According to PBEsol, the (110) surface of tetragonal Hf2Zr2NbN5 (I4mm) (film thickness 9.0 Å) has a work function of 2.42 eV.

At the HSE06 level, the (100) surface of monoclinic TaMo (C2/m) (film thickness 15.9 Å) shows a work function of 3.87 eV.